DFT results

- Ba4Zn2AsPBi2 [Cm]: PBE+D3 (remark: doubtful: it includes the strain energy of another functional's geometry) energy of mixing from Ba2ZnAsBi and Ba2ZnPBi in the Ima2 structure -0.256 meV/atom